DFT results

ferroelectric lithium metatantalate, arsenic at the lithium position, with the pure elements as reservoirs by r2SCAN with HSE06 band edges (remark: not checked against measurements) => formation energy with Fermi level in mid gap 3.02 eV, most stable charge with Fermi level in mid gap 4 e
gas-phase reaction Al(iPr-amd)3 + H2O → Al(OH)(iPr-amd)2 + HiPr-amd, iPr-amd: N,N'-diisopropylacetamidinato by transition-state theory on r2SCAN-D4//PBE0-D3(BJ) (remark: not checked against measurements; the barrier from the reactants' complex may be much higher) => log10 of the rate per molecule in s⁻¹ under 100 Pa of the co-reactant (200 °C) -3.1, log10 of the rate per molecule in s⁻¹ under 100 Pa of the co-reactant (300 °C) -2.2, log10 of the rate per molecule in s⁻¹ under 100 Pa of the co-reactant (400 °C) -1.6
monoclinic HfO2 (P21/c), Ti on Hf's site, charge -1, spin 1/2, about C1 symmetry, nucleus: Hf with 7 O at 2.04 to 2.29 Å, 3.22 Å from the atom with the most spin by PBEsol on HSE06 geometries => net spin on the atom (in its Voronoi cell) 0.002 electrons
InGaZnO₄ (amorphous, low density, 5.53 g/cm³), O atom (bonded to 3 In; 3.28 Å from the defect) at an O vacancy (charge +2; the missing O was bonded to 3 In and 1 Ga; nearest metals In at 1.7 Å, Ga at 2.5 Å, In at 2.5 Å, In at 2.6 Å and Zn at 3.0 Å) by r²SCAN (remark: not checked against measurements; a learned potential made the glass; includes a lasting rearrangement of the glass; without the cell's charged background, about 0.2 eV higher per unit of positive charge; with the core hole its sign may differ) => initial-state O 1s binding-energy shift (relative to its element's mean in the defect-free film) -0.34 eV, initial-state O 1s binding-energy shift (relative to the same atom without the defect) 0.06 eV
bare Ru(0001) surface, RuO4 adsorbed on a full inhibitor layer of methanethiol (bound by MeSH → CH3S* + ½ H2; 6.3 per nm²), less one molecule per cell,, 1.57 nm² cell by transition-state theory on optB88-vdW//r2SCAN+rVV10 (remark: not checked against measurements; the inhibitors move aside, over an unknown barrier; with estimated vibrations) => Arrhenius activation energy of molecular desorption (250 °C) 3.14 eV, log10 of the rate constant of molecular desorption in s⁻¹ (150 °C) -19.6, log10 of the rate constant of molecular desorption in s⁻¹ (250 °C) -12.5, log10 of the rate constant of molecular desorption in s⁻¹ (350 °C) -7.7
CH₃C(C)CH₃(ads) → CH₃C(C)CH₂(ads) + H(ads) on the Ir(111) surface by RPBE//rev-vdW-DF2 (remark: not checked against measurements) => reaction energy (each species adsorbed separately) 0.14 eV
amorphous In-Ga-Zn-O (In:Ga:Zn = 1:3:2), O atom (bonded to 2 Ga and 1 Zn; 3.65 Å from the defect) (the lower in coupling of 2 such) at interstitial H (charge -1; as H on metal; nearest metals Ga at 1.6 Å, Ga at 2.4 Å, Zn at 2.4 Å, Ga at 2.8 Å and Zn at 2.9 Å) by HSE06 on r2SCAN geometries (remark: such values missed their lab check; a learned potential made the glass; usually not the lowest form at this charge; includes a lasting rearrangement of the glass) => quadrupole coupling C_Q of ¹⁷O 4.69 MHz
amorphous In-Ga-Zn oxide (In:Ga:Zn = 5:1:3), O atom (bonded to 3 In and 1 Ga at 1.86 to 2.39 Å), defect-free, quenched sample 2 by r²SCAN (remark: such values missed their lab check; a learned potential made the glass; the sign means little, as η is near 1) => quadrupole coupling C_Q of ¹⁷O -1.75 MHz, field-gradient asymmetry η 0.93
(010) 180° DW in polar Pca21-phase Zr₀.₉₂₉Ce₀.₀₇₁O₂, with the tetragonal pattern reversed and the polar layers in register, which is locally Pbca, one random arrangement of 168 sites by LDA on r2SCAN+rVV10 geometries (remark: not checked against measurements) => wall energy -29 mJ/m², mean barrier for the wall to move one step, held flat (with oxygen crossing the cation plane) 232 mJ/m²
TaH3Cp2 adsorbed on Si-terminated TaSi2(10-12) by r2SCAN+rVV10//rev-vdW-DF2 (remark: the same calculation in rev-vdW-DF2 missed its lab check on binding energies) => harmonic free energy of adsorption at 10 Pa (200 °C) -0.17 eV, harmonic free energy of adsorption at 10 Pa (300 °C) 0.11 eV, harmonic free energy of adsorption at 10 Pa (400 °C) 0.38 eV
bare Pt(111) surface, etch step HF(g) → F (on 1 Pt) + H (on 1 Pt) (HF breaking its H-F bond), 1.07 nm² cell by transition-state theory on RPBE//r2SCAN+rVV10 (remark: not checked against measurements; its electronic state is in doubt) => log10 of the rate of crossing the barrier in s⁻¹ (from the gas at 1 Torr, per free site, 25 °C) -12.8, log10 of the rate of crossing the barrier in s⁻¹ (from the gas at 1 Torr, per free site, 250 °C) -6.1, log10 of the rate of crossing the barrier in s⁻¹ (from the gas at 1 Torr, per free site, 600 °C) -2.3
pristine W(110), C atom (bonded to H and 2 C, and to W of the surface; one of 3 alike) of intact adsorbed aniline, coverage 0.88 per nm² by r2SCAN ΔSCF on r2SCAN+rVV10 geometries (remark: its lab check passed, but had no case like this) => core-level C 1s binding energy (from the Fermi level, calibrated to one measured line) 284.18 eV
4H-carborundum (P6₃mc), silver at the silicon position, on the hexagonal site of Si, net spin 3 μB at charge 0 and 2 μB at charge -1 by DD-r2SCAN (remark: the spin is unsure; such values missed their lab check) => relaxation energy (charge 0, from the geometry of charge -1) 0.27 eV, Huang Rhys factor (charge 0, from the geometry of charge -1) 4.3, effective phonon energy (charge 0, along the 0/-1 configuration coordinate) 51 meV, relaxation energy (charge -1, from the geometry of charge 0) 0.27 eV, Huang Rhys factor (charge -1, from the geometry of charge 0) 4.2, effective phonon energy (charge -1, along the 0/-1 configuration coordinate) 53 meV
Si(100)-(2×1), with one H on each dimer atom, reaction Si-H* + MoCl5 → Si-MoCl4* + HCl, 1.18 nm² cell by rev-vdW-DF2//r2SCAN+rVV10 (remark: not checked against measurements) => reaction energy (from the separated reactants to the adsorbed products) -0.42 eV, reaction energy (from the separated reactants to the separated products) -0.27 eV, desorption energy of the gaseous product 0.15 eV
gas-phase dissociative ionization e⁻ + Re(O)Me → ReO + CH3⁺ + 2 e⁻ by PBE0-D3(BJ)//ωB97X-D3(BJ) (remark: not checked against measurements; a ground state's spin is unsure; lacks the spin-orbit correction) => thermochemical threshold energy at 0 K 13.22 eV
MnP-type nickel monosilicide, arsenic at the silicon position next to the silicon vacancy, in the lowest form on its migration path by GGA-PBEsol (remark: not checked against measurements) => relaxation volume -1.4 Å³
OH-terminated α-Al₂O₃(0001) with a bridging-OH coverage of 15.3 per nm², reaction O-H* + HfCl4 → O-HfCl3* + HCl (first ligand exchange), 1.37 nm² cell by rev-vdW-DF2//r2SCAN+rVV10 (remark: not checked against measurements; other bonds change too) => reaction energy (from the separated reactants to the separated products) -1.54 eV, reaction energy (from the separated reactants to the adsorbed products, before desorption) -2.23 eV, desorption energy of the gaseous product 0.68 eV
Dy-doped tetragonal (P42/nmc) HfO₂ with Dy on 12.5% of cation sites and compensating vacancies on 3.12% of O sites, stress-free, one quasi-random Hf28Dy4O62 cell by GGA-PBEsol (remark: not checked against measurements; the tetragonal cell is distorted, and is tetragonal only on average; the cell is held, and may deform if free) => mean optical permittivity 5.05
3-hexyne adsorbed on bare monoclinic WO3(001), coverage 0.92 per nm², intact by r2SCAN+rVV10 (remark: the gap nearly closes, so it's sensitive to the cell and method) => adsorption energy (negative if bound) -1.55 eV
wurtzite GaN doped with 33.3% Sc on the cation sites, (0001) film at +1% biaxial strain, one quasi-random Ga32Sc16N48 cell, lowest unconstrained path found for polarization reversal in 48 formula units by HSE06 on r2SCAN+rVV10 geometries => theoretical band gap (at the transition state) 3.32 eV
Au (Fm-3m), free-standing 3.1 nm thick (100) film, 15 atomic layers, 300 K, current along [011], by projection on atomic spheres by r²SCAN => share of the ballistic conductance (layer 1 from the top) 6.2 %, share of the ballistic conductance (layer 2 from the top) 6.3 %, share of the ballistic conductance (layer 3 from the top) 6.8 %, share of the ballistic conductance (layer 4 from the top) 6.8 %, share of the ballistic conductance (layer 5 from the top) 6.8 %, share of the ballistic conductance (layer 6 from the top) 6.8 %
a shorted capacitor of wurtzite ZnO (0001) between Au(111) electrodes, 8 cation planes thick, fcc Au strained to fit the film, abrupt single-domain model by self-consistent HSE06 on r2SCAN+rVV10 geometries (remark: the same calculation in HSE06 missed its lab check; an electrode reconstructed; carriers spilled into the film in r2SCAN+rVV10, so barriers and fields reflect a pinned band edge, not the interface; a hybrid is unreliable in the metal) => electron barrier (interface that the polarization points away from) 1.35 eV, electron barrier (interface that the polarization points toward) 0.64 eV, hole barrier (interface that the polarization points away from) 1.21 eV, hole barrier (interface that the polarization points toward) 1.92 eV
the transition state of the gas-phase ligand exchange Ga(CH3)3 + SiH2I2 → Ga(CH3)2I + SiH2ICH3, singlet path by ωB97X-D3(BJ) => Ga-C distance (breaking bond) 2.37 Å, Ga-C Mayer bond order (breaking bond) 0.29, Si-I distance (breaking bond) 2.59 Å, Si-I Mayer bond order (breaking bond) 0.78, Ga-I distance (forming bond) 2.61 Å, Ga-I Mayer bond order (forming bond) 0.60
gas-phase reaction SiHMe3 → SiMe2 + CH4 by transition-state theory on ωB97M-V//PBE0-D3(BJ) (remark: not checked against measurements) => log10 of the high-pressure rate constant in s⁻¹ (200 °C) -21.5, log10 of the high-pressure rate constant in s⁻¹ (300 °C) -15.3, log10 of the high-pressure rate constant in s⁻¹ (400 °C) -11.0